Computed values

According to PBEsol, a sheet of Hf3TiS8 (-2% biaxial strain in its plane) has a valence band maximum below the vacuum level of 5.94 eV.